[SCAN] Na3VAs2Cl2 (#42), at 1 GPa (remark: doubtful): average electron effective mass = 1.03 m₀
[DFT-r2SCAN] SnSiGe2O8 (#2), +0.5% biaxial strain in the (001) plane: average electron effective mass = 0.28 m₀
[AM05] Pb2LaNbO6 (#12): average electron effective mass = 0.35 m₀
[DFT-PBEsol] MgZnO2 (Pm), -1% biaxial strain in the (010) plane: average electron effective mass = 0.26 m₀
[rSCAN] Sr2HfTiO6 (#25): average electron effective mass = 1.35 m₀
[DFT-PBE] alpha-NaS, -3% uniaxial strain along [1-100]: average electron effective mass = 0.38 m₀
[DFT-PBEsol] Tl3ClBr2 (#187), -2.4% biaxial strain in the (0001) plane: average electron effective mass = 0.27 m₀
[PBE+SOC] CsAuSe (#63): average electron effective mass = 0.41 m₀
[DFT-r2SCAN] MgCdZn2O4 (#38), +0.8% uniaxial strain along [010]: average electron effective mass = 0.23 m₀
[DFT (LDA)] cubic CaHfO3: average electron effective mass = 0.49 m₀
[DFT-PBEsol] LuScGaN3 (#107): average electron effective mass = 0.23 m₀
[r²SCAN+D3(BJ)-ATM] HfTiO4 (#26), -0.75% biaxial strain in the (100) plane: average electron effective mass = 1.57 m₀
[DFT-PBEsol] Na2GeO3 (#36), +2.25% biaxial strain in the (001) plane, other dimensions held: average electron effective mass = 0.42 m₀
[DFT-r2SCAN] cubic BaZrO3, +3% biaxial strain in the (001) plane: average electron effective mass = 0.54 m₀
[SCAN] HfGeSi2O8 (#47): average electron effective mass = 0.49 m₀
[PBE+D3(BJ)] K3Cl2Br (#164): average electron effective mass = 0.38 m₀